{"formula": "Zr5Rh4Cu", "sg": "P4/mmm", "case": "(110) surface, 4.6 Å film", "xc": "DFT (r2SCAN)", "mean density of states in a window of roughly ±0.2 eV centred on E_F [states/eV per atom]": 0.801}